{"formula": "GaCaSr", "sg": "P4/nmm", "xc": "r2SCAN+D3(BJ)", "heat of formation [eV per atom]": -0.33}
{"formula": "Cd3MgSeS3", "sg": "Amm2", "xc": "DFT-r2SCAN", "heat of formation [eV per atom]": -1.00}